Simulation summary

formula & space group & system & method & remark & result \\
\hline
YbAl$_{2}$Ge$_{2}$ (ytterbium aluminum germanide) & P$\bar{3}$m1 & (0001) face, t$_{film}$ = 20.2 Å & r²SCAN & doubtful & height difference between the highest and lowest nuclei in the film 18.43 Å \\
Br$_{2}$HK & P6$_{3}$/mmc & (11$\bar{2}$0) face, t$_{film}$ = 10.2 Å & HSE06 & - & height difference between the highest and lowest nuclei in the film 7.936 Å; shortest interatomic contact 1.692 Å \\
Pd$_{3}$In$_{2}$As (palladium indium arsenide) & Cmc2$_{1}$ & (100) face, t$_{film}$ = 11.6 Å & GGA-PBEsol & doubtful: the cells may differ in a second way, such as a distortion that only some of them made, so their differences needn't come from the stated change & height difference between the highest and lowest nuclei in the film 10.04 Å \\
Cl$_{2}$H$_{3}$Rb$_{5}$ & C2/m & (100) face, t$_{film}$ = 18.7 Å & HSE06 & - & height difference between the highest and lowest nuclei in the film 18.31 Å; shortest interatomic contact 2.624 Å \\
EuH$_{2}$ (europium dihydride) & Pnma & (010) face, t$_{film}$ = 7.3 Å & GGA-PBEsol & - & height difference between the highest and lowest nuclei in the film 5.932 Å; shortest interatomic contact 2.202 Å \\
HN$_{2}$P & P2$_{1}$2$_{1}$2$_{1}$ & (100) face, t$_{film}$ = 7.0 Å & GGA-PBEsol & - & height difference between the highest and lowest nuclei in the film 6.357 Å; shortest interatomic contact 1.033 Å \\
GaHSiSr & P3m1 & (11$\bar{2}$0) face, t$_{film}$ = 4.2 Å & r²SCAN & - & height difference between the highest and lowest nuclei in the film 4.342 Å \\
TbHO2 & P21/m & (010) surface, 3.6 Å film & GGA-PBEsol & - & height difference between the highest and lowest nuclei in the film 4.112 Å; shortest interatomic contact 0.971 Å \\
SrHOBr & C2/m & (010) surface, 10.6 Å film & HSE06 & - & height difference between the highest and lowest nuclei in the film 9.221 Å; shortest interatomic contact 0.956 Å \\
Te & Pm-3m & (110) surface, 11.1 Å film & r²SCAN & - & height difference between the highest and lowest nuclei in the film 8.717 Å \\
RbSiH3 & P21/m & (010) surface, 13.4 Å film & r²SCAN & - & height difference between the highest and lowest nuclei in the film 13.22 Å; shortest interatomic contact 1.530 Å \\
CsGaBiH (cesium gallium bismuth hydride) & P3m1 & (11$\bar{2}$0) face, t$_{film}$ = 6.8 Å & GGA-PBEsol & - & height difference between the highest and lowest nuclei in the film 6.470 Å; shortest interatomic contact 1.618 Å \\